rock-salt MgO, carbon atom occupying an oxygen lattice site (C_O), charge +4, atom: Mg with 5 O at 1.94 to 2.17 Å and 1 C at 2.14 Å, 2.1 Å from the defect; PBEsol ΔSCF on r2SCAN geometries (remark: such values missed their lab check, which had only other elements; the frozen core may make Mg's shifts 10 to 20% too large); ΔEB(Mg 2p) relative to the perfect crystal 1.80 eV